DFT results

| Compound | System | Theory | Remark | Result |
|---|---|---|---|---|
| (101) surface of α-cristobalite SiO2 with a single-silanol density of 4.9 nm⁻² | C atom (in C9H23HfN3; bonded to 3 H and N; C-N 1.45 Å; one of 2 alike) of the adsorbed product of the step O-Hf(NEtMe)3* + H → O-Hf(NEtMe)2(NMeCHMe)* + H2 (earlier: Hf(NEtMe)4 binds at O-H and loses NEtMe as HNEtMe), θ = 0.61 nm⁻² | HSE06 ΔSCF on r2SCAN+rVV10 geometries | not checked against measurements; the product may have lower forms | carbon 1s core-electron binding-energy shift relative to C bonded to 3 H and N in gaseous Hf(NEtMe)4, averaged over 4 such atoms -0.20 eV |
| clean monoclinic HfO2(-111) surface | C atom (in C2H6N; bonded to 3 H and N; one of 2 alike) of the adsorbed product of the step SiH(NMe2)3 → SiH(NMe2)2* + NMe2*, θ = 0.76 nm⁻² | r2SCAN ΔSCF on r2SCAN+rVV10 geometries | not checked against measurements; the product may have lower forms | C 1s binding energy shift with respect to C bound to 3 H and one N in gaseous tris(dimethylamino)silane -1.10 eV; C 1s XPS binding energy shift due to initial-state effects, relative to C attached to 3 H and N in 3DMAS vapor 0.08 eV; ΔBE_FS(C 1s) vs. C bonded to 3 H and N in gas-phase HSi(NMe2)3 -1.18 eV |